Calculated properties

Calculations on hexagonal Sn$_{6}$V$_{6}$Hf (P6/mmm, no. 191) with PET-MAD-S 1.6 (machine-learned potential) yield a cell volume per atom of 18.0 Å³ per atom. With PBEsol, we obtain for triclinic Mo$_{2}$W$_{2}$Ta$_{3}$ (P$\bar{1}$, no. 2) a cell volume per atom of 16.3 Å³ per atom.